| compound | symmetry | case | functional | remark | elastic strain energy [meV per atom] | uniaxial stress σ (positive in tension) [GPa] |
|---|---|---|---|---|---|---|
| tetragonal SiTe2 | I-42d, No. 122 | -0.8% [001] uniaxial strain | DFT (LDA) | doubtful: it relaxed to a cell whose proportions differ from the given one's by over 8% | -0.045 | -0.017 |